First-principles data

[r2SCAN on r2SCAN+rVV10 geometries] α-cristobalite SiO2(101) surface with 4.9 single silanol groups per nm², C atom (in C8H13HfO; bonded to 3 H and O) of the adsorbed product of the step O-H* + Hf(MeCp)2Me(OMe) → O-Hf(MeCp)Me(OMe)* + MeCpH, coverage 0.61 per nm² (remark: the product may have lower forms): net Bader charge of the carbon atom in the ground state = 0.49 e, Bader charge of C with the core hole (hole charge included) = -0.53 e, increase in the adsorbate's Bader electron population with the core hole (an overestimate of the charge transfer) = 0.07